First-principles data

formula & symmetry & functional & remark & result \\
\hline
ScAl$_{3}$(111) on a BaF$_{2}$(111) substrate & - & r2SCAN+rVV10 & - & shortest interfacial contact distance 1.94 Å; interface dipole Δ 2.03 eV \\
RbY(SeO3)2 & Pnma & r²SCAN & - & formation enthalpy -1.94 eV per atom \\
Al(111) on a BaAl$_{2}$O$_{4}$(0001) substrate & - & r2SCAN+rVV10 & this method failed a lab check: work of separation & work of separation 1.08 J m-2 \\
MoO$_{3}$(100)/NaMgF$_{3}$(010) & - & r2SCAN+rVV10 with HSE06 band edges & - & valence band offset ΔE$_{v}$ (positive if lower in the substrate) -0.554 eV; conduction band offset ΔE$_{c}$ (positive if lower in the substrate) -6.96 eV \\